Calculated properties

When P_Sc at the Al3Sc(111)//Ru(0001) CSL interface (Sc-site substitution (most open site), one solute atom every 0.87 nm², 3:13 lattice match of surface cells, rotated 16.1°, Ru under 2.7% and 2.7% strain) is calculated with r2SCAN (remark: not checked against measurements; an idealized interface, with no sites tried inside the Ru; the solute relaxes over 1 Å off that site), the E_seg vs. substitutional solute in bulk Al3Sc (E_seg < 0: segregation favored) is -0.68 eV.

When W substituting for Al at the coincidence interface of Al3Sc(111) with N-terminated TiN(111) (one solute atom per 0.87 nm², matched at 1:4 surface cells, rotated by 0°, TiN strained by -3.4% and -3.4%) is calculated with RPBE (remark: not checked against measurements; an idealized interface, with no sites tried inside the TiN; a lower, rearranged form isn't counted), the E_seg at the most stable segregation site, relative to a substitutional site in bulk Al3Sc (negative if bound) is -0.09 eV.